formula, symmetry, system, method, remark, result
BiSbTe3, #10, "Zn_Sb, ordered compound, μi set to the pure elements", rev-vdW-DF2 with HSE06 band edges, an unsure finite-size correction; not checked against measurements, formation energy with the Fermi level at midgap -0.12 eV; q minimizing the formation energy E_f(q) at EF = Eg/2 above the VBM -1 e
Mg3CdTe4, #215, "Co_Cd, ordered compound, μi set to the pure elements", HSE06, a hybrid suits this metal reservoir poorly; not checked against measurements, formation energy with the Fermi level at midgap 0.30 eV; q minimizing the formation energy E_f(q) at EF = Eg/2 above the VBM 0.00 e; defect formation energy at the valence band maximum (q = 0) 0.30 eV; defect formation energy at the valence band maximum (q = -1) 2.60 eV
YAG (Al5Y3O12), Ia-3d, "bismuth at the aluminum position, site 16a, first shell 6 × O at 1.92 Å on average, μ_i = μ_i(elemental)", r2SCAN with HSE06 band edges, not checked against measurements, formation energy with the Fermi level at midgap 7.53 eV; q minimizing the formation energy E_f(q) at EF = Eg/2 above the VBM 0.00 e
InAl3As4, P-43m, "Na on Al's site, an ordered alloy, with the pure elements as reservoirs", r2SCAN with HSE06 band edges, not checked against measurements, formation energy with the Fermi level at midgap 2.02 eV; q minimizing the formation energy E_f(q) at EF = Eg/2 above the VBM -2 e
Al8SbAs7, #216, "W_Al, ordered alloy, 16e, first shell 3 As and 1 Sb at 2.49 Å on average, optimal growth conditions for the defect, Δμ_W = 0 eV, Δμ_Al = -0.54 eV (elemental reference)", r2SCAN with HSE06 band edges, not checked against measurements, formation energy with the Fermi level at midgap 3.15 eV